Relaxed structures from a DFT study of Si2Cl6 adsorbed on Si-terminated C54-TiSi2(111) precovered with 1.7 C6H6 per nm²

They can include metastable forms and reference structures, such as a clean host or a free molecule. Learned potentials proposed many of the starting structures, and made any amorphous part.

A slab (C18Cl6H18Si66Ti32), relaxed in rev-vdW-DF2 with the first 40 atoms held:
140
Lattice="13.9682 0 0 -5.9337 13.0041 0 0 0 27.5" pbc="T T F"
Si 10.981 0.555 6
Si 1.509 2.181 6
Si 6.006 3.806 6
Si 10.502 5.432 6
Si 1.03 7.057 6
Si 5.526 8.683 6
Si -3.946 10.308 6
Si 0.551 11.934 6
Si 8.08 1.548 6.934
Si -1.392 3.174 6.934
Si 3.104 4.799 6.934
Si 7.601 6.425 6.934
Si -1.871 8.05 6.934
Si 2.625 9.676 6.934
Si 7.122 11.301 6.934
Si -2.35 12.927 6.934
Ti 13.449 0.798 7.256
Ti 3.977 2.423 7.256
Ti 8.473 4.049 7.256
Ti -0.999 5.674 7.256
Ti 3.498 7.3 7.256
Ti 7.994 8.925 7.256
Ti -1.478 10.551 7.256
Ti 3.019 12.176 7.256
Ti 6.051 0.165 8.19
Ti 10.548 1.791 8.19
Ti 1.076 3.416 8.19
Ti 5.572 5.042 8.19
Ti 10.068 6.667 8.19
Ti 0.597 8.293 8.19
Ti 5.093 9.918 8.19
Ti -4.379 11.544 8.19
Si 1.948 1.04 8.512
Si 6.445 2.666 8.512
Si 10.941 4.291 8.512
Si 1.469 5.917 8.512
Si 5.965 7.542 8.512
Si -3.506 9.168 8.512
Si 0.99 10.793 8.512
Si 5.486 12.419 8.512
Si 8.505 0.453 9.456
Si 13.004 2.079 9.454
Si 3.531 3.705 9.457
Si 8.027 5.332 9.458
Si -1.447 6.957 9.456
Si 3.054 8.583 9.455
Si 7.546 10.209 9.456
Si -1.923 11.835 9.458
Si 4.338 1.296 9.74
Si 8.834 2.918 9.74
Si -0.64 4.547 9.736
Si 3.857 6.169 9.735
Si 8.351 7.799 9.733
Si -1.118 9.422 9.735
Si 3.379 11.049 9.741
Si 7.876 12.672 9.737
Si 10.91 0.668 10.529
Si 1.444 2.296 10.537
Si 5.939 3.917 10.549
Si 10.437 5.54 10.546
Si 0.962 7.167 10.534
Si 5.456 8.8 10.539
Si -4.015 10.421 10.539
Si 0.487 12.045 10.541
Ti 6.82 1.528 11.14
Ti 11.315 3.152 11.137
Ti 1.842 4.78 11.136
Ti 6.335 6.409 11.136
Ti -3.135 8.032 11.135
Ti 1.363 9.653 11.135
Ti 5.86 11.285 11.141
Ti -3.612 12.91 11.143
Ti 13.368 0.936 11.894
Ti 3.892 2.563 11.906
Ti 8.388 4.187 11.898
Ti -1.084 5.809 11.904
Ti 3.418 7.441 11.892
Ti 7.906 9.065 11.903
Ti -1.558 10.69 11.895
Ti 2.941 12.319 11.907
Si 8.713 6.723 12.244
Si 4.696 0.222 12.267
Si 9.192 1.851 12.284
Si -0.274 3.467 12.262
Si 4.213 5.102 12.272
Si -0.761 8.35 12.255
Si 3.735 9.976 12.28
Si 8.228 11.604 12.281
Si 11.077 0.475 12.887
Si 1.597 2.068 12.899
Si 6.096 3.712 12.912
Si 10.584 5.33 12.907
Si 1.123 6.967 12.884
Si 5.611 8.581 12.902
Si -3.857 10.216 12.893
Si 0.64 11.832 12.897
H 7.95 5.709 15.401
H 5.49 5.909 15.677
C 7.509 6.671 15.677
H 9.407 7.701 15.722
H -1.209 11.928 15.745
H 7.865 2.28 15.774
H 10.087 3.392 15.796
C 6.127 6.783 15.832
Cl 1.586 9.417 15.775
H -3.646 11.466 15.817
H 5.557 1.266 15.944
C 8.771 1.679 15.886
C 10.02 2.306 15.897
Cl -0.8 5.032 15.873
C 8.326 7.79 15.853
Cl -1.679 8.724 15.884
C -3.285 12.492 15.913
C -1.915 12.752 15.873
C 8.683 0.29 16.003
C 4.484 1.061 15.984
C 11.182 1.542 16.019
H 12.16 2.029 16.016
H 1.775 12.802 15.993
C 11.094 0.15 16.13
H 0.667 0.337 16.082
C 1.741 0.539 16.063
C 3.58 2.112 16.145
Cl 2.457 5.734 16.112
C 3.912 12.529 16.124
C 2.208 1.852 16.183
H 3.943 3.138 16.232
C 5.559 8.014 16.171
C 7.76 9.021 16.195
H 3.842 11.442 16.203
H 6.071 12.556 16.212
H 1.499 2.674 16.304
H 4.476 8.101 16.291
H 8.398 9.896 16.338
C 6.377 9.132 16.357
H 5.934 10.093 16.628
Si 0.123 8.422 16.817
Si 0.605 6.103 16.918
Cl 0.034 9.19 18.712
Cl 0.599 5.479 18.867

A slab (C18Cl6H18Si66Ti32), relaxed in rev-vdW-DF2 with the first 40 atoms held:
140
Lattice="13.9682 0 0 -5.9337 13.0041 0 0 0 27.5" pbc="T T F"
Si 10.981 0.555 6
Si 1.509 2.181 6
Si 6.006 3.806 6
Si 10.502 5.432 6
Si 1.03 7.057 6
Si 5.526 8.683 6
Si -3.946 10.308 6
Si 0.551 11.934 6
Si 8.08 1.548 6.934
Si -1.392 3.174 6.934
Si 3.104 4.799 6.934
Si 7.601 6.425 6.934
Si -1.871 8.05 6.934
Si 2.625 9.676 6.934
Si 7.122 11.301 6.934
Si -2.35 12.927 6.934
Ti 13.449 0.798 7.256
Ti 3.977 2.423 7.256
Ti 8.473 4.049 7.256
Ti -0.999 5.674 7.256
Ti 3.498 7.3 7.256
Ti 7.994 8.925 7.256
Ti -1.478 10.551 7.256
Ti 3.019 12.176 7.256
Ti 6.051 0.165 8.19
Ti 10.548 1.791 8.19
Ti 1.076 3.416 8.19
Ti 5.572 5.042 8.19
Ti 10.068 6.667 8.19
Ti 0.597 8.293 8.19
Ti 5.093 9.918 8.19
Ti -4.379 11.544 8.19
Si 1.948 1.04 8.512
Si 6.445 2.666 8.512
Si 10.941 4.291 8.512
Si 1.469 5.917 8.512
Si 5.965 7.542 8.512
Si -3.506 9.168 8.512
Si 0.99 10.793 8.512
Si 5.486 12.419 8.512
Si 8.507 0.454 9.457
Si 13.003 2.082 9.457
Si 3.531 3.705 9.455
Si 8.028 5.33 9.457
Si -1.446 6.959 9.455
Si 3.051 8.582 9.457
Si 7.549 10.208 9.455
Si -1.923 11.834 9.457
Si 4.338 1.293 9.735
Si 8.834 2.92 9.742
Si -0.64 4.547 9.732
Si 3.857 6.17 9.738
Si 8.353 7.795 9.735
Si -1.117 9.423 9.742
Si 3.377 11.047 9.736
Si 7.874 12.674 9.738
Si 10.915 0.669 10.541
Si 1.446 2.291 10.539
Si 5.94 3.915 10.538
Si 10.433 5.542 10.538
Si 0.962 7.168 10.542
Si 5.461 8.793 10.541
Si -4.01 10.42 10.537
Si 0.483 12.044 10.538
Ti 6.818 1.526 11.138
Ti 11.314 3.157 11.142
Ti 1.842 4.78 11.134
Ti 6.337 6.403 11.131
Ti -3.135 8.029 11.137
Ti 1.363 9.656 11.142
Ti 5.859 11.282 11.13
Ti -3.612 12.908 11.136
Ti 13.37 0.939 11.901
Ti 3.891 2.563 11.893
Ti 8.391 4.189 11.908
Ti -1.083 5.817 11.893
Ti 3.416 7.438 11.899
Ti 7.907 9.065 11.893
Ti -1.559 10.692 11.909
Ti 2.938 12.316 11.899
Si 4.697 0.222 12.266
Si 9.188 1.848 12.279
Si -0.274 3.474 12.251
Si 4.208 5.102 12.28
Si 8.707 6.725 12.27
Si -0.767 8.352 12.277
Si 3.744 9.978 12.258
Si 8.23 11.604 12.267
Si 11.072 0.464 12.9
Si 1.597 2.092 12.902
Si 6.086 3.702 12.892
Si 10.588 5.35 12.901
Si 1.12 6.966 12.899
Si 5.616 8.575 12.898
Si -3.865 10.2 12.89
Si 0.642 11.848 12.903
H -0.762 5.231 15.179
H 4.017 1.566 15.388
H 11.955 3.091 15.417
H 6.462 6.242 15.409
H -3.497 12.651 15.387
H 8.044 8.161 15.455
C 4.378 0.564 15.633
C -0.266 4.353 15.601
C -2.446 12.491 15.64
C -0.971 3.154 15.741
C 7.507 6.081 15.687
C 8.397 7.157 15.706
Cl 2.71 9.192 15.712
Cl 6.576 11.062 15.654
C 5.728 0.354 15.923
H 6.43 1.192 15.901
H 1.629 5.361 15.856
C -1.987 11.207 15.944
H 7.259 3.957 15.991
C 1.076 4.427 15.982
C 7.956 4.798 16.006
C 9.737 6.948 16.04
H -3.532 7.788 16.044
H -2.686 10.367 15.95
C -0.638 10.996 16.236
C 0.253 12.072 16.221
C -0.334 2.031 16.272
C 9.294 4.589 16.346
H 13.089 1.091 16.373
C 10.186 5.665 16.361
H 1.309 11.91 16.441
Cl 9.954 0.061 16.458
C 1.711 3.303 16.513
H -0.276 9.992 16.466
H 9.645 3.585 16.599
H 11.23 5.503 16.634
C 1.005 2.106 16.663
H 2.759 3.361 16.815
H 1.501 1.23 17.085
Si 5.159 11.469 17.079
Si 3.799 9.586 17.402
Cl 5 7.982 17.822
Cl 6.085 11.952 18.841
Cl 2.52 9.947 18.961

A slab (C18Cl6H18Si66Ti32), relaxed in rev-vdW-DF2 with the first 40 atoms held:
140
Lattice="13.9682 0 0 -5.9337 13.0041 0 0 0 27.5" pbc="T T F"
Si 10.981 0.555 6
Si 1.509 2.181 6
Si 6.006 3.806 6
Si 10.502 5.432 6
Si 1.03 7.057 6
Si 5.526 8.683 6
Si -3.946 10.308 6
Si 0.551 11.934 6
Si 8.08 1.548 6.934
Si -1.392 3.174 6.934
Si 3.104 4.799 6.934
Si 7.601 6.425 6.934
Si -1.871 8.05 6.934
Si 2.625 9.676 6.934
Si 7.122 11.301 6.934
Si -2.35 12.927 6.934
Ti 13.449 0.798 7.256
Ti 3.977 2.423 7.256
Ti 8.473 4.049 7.256
Ti -0.999 5.674 7.256
Ti 3.498 7.3 7.256
Ti 7.994 8.925 7.256
Ti -1.478 10.551 7.256
Ti 3.019 12.176 7.256
Ti 6.051 0.165 8.19
Ti 10.548 1.791 8.19
Ti 1.076 3.416 8.19
Ti 5.572 5.042 8.19
Ti 10.068 6.667 8.19
Ti 0.597 8.293 8.19
Ti 5.093 9.918 8.19
Ti -4.379 11.544 8.19
Si 1.948 1.04 8.512
Si 6.445 2.666 8.512
Si 10.941 4.291 8.512
Si 1.469 5.917 8.512
Si 5.965 7.542 8.512
Si -3.506 9.168 8.512
Si 0.99 10.793 8.512
Si 5.486 12.419 8.512
Si 8.506 0.454 9.457
Si 13.001 2.081 9.456
Si 3.531 3.706 9.456
Si 8.025 5.332 9.457
Si -1.445 6.957 9.454
Si 3.054 8.582 9.456
Si 7.55 10.207 9.457
Si -1.925 11.833 9.457
Si 4.337 1.294 9.734
Si 8.832 2.922 9.741
Si -0.639 4.544 9.735
Si 3.858 6.172 9.737
Si 8.356 7.796 9.743
Si -1.12 9.421 9.739
Si 3.377 11.047 9.736
Si 7.872 12.672 9.733
Si 10.913 0.671 10.545
Si 1.439 2.292 10.536
Si 5.941 3.918 10.533
Si 10.427 5.546 10.524
Si 0.965 7.17 10.537
Si 5.463 8.793 10.548
Si 0.484 12.044 10.543
Si -4.01 10.417 10.554
Ti 6.817 1.528 11.144
Ti 11.313 3.16 11.14
Ti 1.839 4.779 11.132
Ti 6.338 6.404 11.14
Ti -3.133 8.026 11.136
Ti 1.363 9.656 11.133
Ti 5.86 11.284 11.134
Ti -3.613 12.91 11.136
Ti 13.359 0.937 11.899
Ti 3.888 2.559 11.899
Ti 8.396 4.19 11.913
Ti -1.077 5.818 11.889
Ti 3.42 7.438 11.899
Ti 7.912 9.065 11.902
Ti -1.561 10.687 11.901
Ti 2.936 12.314 11.9
Si 4.701 0.215 12.247
Si 9.2 1.842 12.263
Si -0.291 3.48 12.277
Si 4.212 5.096 12.263
Si 8.707 6.728 12.296
Si -0.76 8.351 12.268
Si 3.74 9.976 12.265
Si 8.242 11.598 12.251
Si 11.072 0.445 12.912
Si 1.584 2.089 12.891
Si 6.082 3.695 12.883
Si 10.6 5.365 12.881
Si 1.118 6.957 12.891
Si 5.62 8.586 12.911
Si -3.851 10.198 12.92
Si 0.642 11.839 12.907
H 2.989 0.131 15.169
H 6.864 10.451 15.459
H 8.261 2.988 15.557
C 3.877 0.488 15.697
H 3.241 2.555 15.692
H 10.728 3.292 15.735
C 8.682 3.984 15.71
H 6.756 4.964 15.693
Cl 2.203 9.662 15.674
H -5.006 11.769 15.691
C 10.064 4.154 15.819
C 7.837 5.095 15.783
H -1.172 11.526 15.836
C 6.819 11.503 15.751
Cl 0.947 4.832 15.86
Cl 3.968 6.281 15.919
H 4.663 11.529 15.888
C 7.995 12.246 15.873
C 4.02 1.847 15.988
C 10.601 5.434 15.998
C 8.371 6.374 15.956
H 7.708 7.241 16
C 5.584 12.11 15.985
H -2.286 5.566 16.081
C 9.752 6.544 16.067
Cl -0.789 8.255 16.135
C -1.057 12.588 16.065
C -0.096 0.591 16.23
H 10.17 7.545 16.197
C 11.46 0.456 16.345
H 0.825 1.168 16.336
H 10.492 0.927 16.535
C 12.637 1.198 16.468
C 5.164 2.302 16.646
C 6.025 0.041 16.717
H 12.597 2.25 16.757
Si 2.132 6.2 16.834
Si 1.137 8.354 16.838
H 5.271 3.363 16.883
C 6.167 1.4 17.008
H 0.875 12.34 17.002
H 7.059 1.756 17.528
Cl 2.386 5.568 18.765
Cl 1.099 9.071 18.756

A slab (C18Cl6H18Si66Ti32), relaxed in rev-vdW-DF2 with the first 40 atoms held:
140
Lattice="13.9682 0 0 -5.9337 13.0041 0 0 0 27.5" pbc="T T F"
Si 10.981 0.555 6
Si 1.509 2.181 6
Si 6.006 3.806 6
Si 10.502 5.432 6
Si 1.03 7.057 6
Si 5.526 8.683 6
Si -3.946 10.308 6
Si 0.551 11.934 6
Si 8.08 1.548 6.934
Si -1.392 3.174 6.934
Si 3.104 4.799 6.934
Si 7.601 6.425 6.934
Si -1.871 8.05 6.934
Si 2.625 9.676 6.934
Si 7.122 11.301 6.934
Si -2.35 12.927 6.934
Ti 13.449 0.798 7.256
Ti 3.977 2.423 7.256
Ti 8.473 4.049 7.256
Ti -0.999 5.674 7.256
Ti 3.498 7.3 7.256
Ti 7.994 8.925 7.256
Ti -1.478 10.551 7.256
Ti 3.019 12.176 7.256
Ti 6.051 0.165 8.19
Ti 10.548 1.791 8.19
Ti 1.076 3.416 8.19
Ti 5.572 5.042 8.19
Ti 10.068 6.667 8.19
Ti 0.597 8.293 8.19
Ti 5.093 9.918 8.19
Ti -4.379 11.544 8.19
Si 1.948 1.04 8.512
Si 6.445 2.666 8.512
Si 10.941 4.291 8.512
Si 1.469 5.917 8.512
Si 5.965 7.542 8.512
Si -3.506 9.168 8.512
Si 0.99 10.793 8.512
Si 5.486 12.419 8.512
Si 8.505 0.454 9.454
Si 13.001 2.081 9.456
Si 3.531 3.707 9.454
Si 8.027 5.33 9.457
Si -1.445 6.957 9.455
Si 3.053 8.581 9.458
Si 7.549 10.209 9.457
Si -1.924 11.832 9.457
Si 4.336 1.294 9.734
Si 8.833 2.921 9.741
Si -0.64 4.545 9.736
Si 3.858 6.171 9.738
Si 8.354 7.796 9.735
Si -1.118 9.422 9.742
Si 3.376 11.046 9.734
Si 7.873 12.674 9.735
Si 10.907 0.671 10.53
Si 1.442 2.291 10.537
Si 5.94 3.916 10.542
Si 10.435 5.541 10.535
Si 0.962 7.169 10.54
Si 5.461 8.795 10.546
Si 0.484 12.043 10.541
Si -4.01 10.418 10.551
Ti 6.817 1.527 11.135
Ti 11.312 3.152 11.139
Ti 1.841 4.778 11.132
Ti 6.339 6.405 11.135
Ti -3.133 8.026 11.135
Ti 1.363 9.655 11.142
Ti 5.858 11.287 11.135
Ti -3.611 12.909 11.136
Ti 13.363 0.934 11.903
Ti 3.894 2.564 11.893
Ti 8.395 4.187 11.908
Ti -1.083 5.814 11.894
Ti 3.416 7.438 11.901
Ti 7.912 9.064 11.896
Ti -1.559 10.689 11.908
Ti 2.933 12.314 11.894
Si 4.7 0.221 12.262
Si 9.188 1.846 12.285
Si -0.286 3.475 12.266
Si 4.213 5.099 12.265
Si 8.715 6.722 12.265
Si -0.763 8.349 12.278
Si 3.74 9.978 12.264
Si 8.24 11.597 12.253
Si 11.063 0.455 12.888
Si 1.596 2.087 12.892
Si 6.095 3.71 12.898
Si 10.595 5.343 12.897
Si 1.115 6.95 12.893
Si 5.619 8.582 12.906
Si -3.854 10.2 12.913
Si 0.642 11.851 12.906
H 8.302 8.338 15.429
H 3.704 1.964 15.491
H -3.266 12.707 15.617
C 4.32 1.092 15.725
H 6.745 6.415 15.659
C 8.692 7.348 15.679
H -3.219 8.004 15.728
H 6.108 10.531 15.697
Cl 0.812 4.458 15.809
C 7.816 6.267 15.811
C 6.161 11.613 15.838
H 8.318 11.672 15.766
C -2.196 12.828 15.802
C 5.692 1.244 15.932
H 6.147 2.235 15.858
C 10.065 7.161 15.852
Cl 3.026 8.829 15.887
H 4.015 11.858 15.925
C 7.4 12.256 15.873
C 13.401 0.637 16.038
C 4.986 12.358 15.964
C 10.987 0.742 16.129
H 0.402 1.141 16.065
C 8.314 5 16.122
Cl 4.073 5.136 16.07
H -1.858 10.721 16.142
C -1.406 11.714 16.092
C 6.484 0.13 16.215
H 10.066 1.325 16.216
C 12.227 1.383 16.167
H 7.63 4.155 16.225
C 10.564 5.892 16.16
H 12.282 2.468 16.286
C 9.686 4.813 16.299
H -2.329 5.746 16.291
C -0.034 11.867 16.298
H 7.56 0.246 16.368
Cl -0.185 8.042 16.387
H 10.076 3.821 16.54
H 0.587 10.995 16.514
Si 2.233 5.423 16.931
Si 1.736 7.734 17.046
Cl 2.242 4.626 18.816
Cl 1.887 8.38 18.983
